First-principles data

Q: What does DFT (r2SCAN) give for a neutral N monovacancy in tetragonal MoTi₅N₆ [#123] (N-rich)?
A: The formation energy is -0.48 eV.

Task: estimate the r2SCAN+rVV10 result for a trigonal SnZn₃₅Te₃₆(101̄0) slab [#156].
Answer: specific surface energy 0.33 J/m²

Task: estimate the hybrid DFT (HSE06) result for TlBa22BiTh8S56 [Cm].
Answer: theoretical E_g (with SOC) 1.71 eV

Q: What does DFT (r2SCAN) give for orthorhombic CaN₇ [#69]?
A: The volumetric mass density is 1.36 g/cm^3, the energy above the convex hull of competing phases is 94 meV/atom, the cohesive energy per atom is 4.61 eV per atom and the DOS at the Fermi level is 0.36 per eV per atom.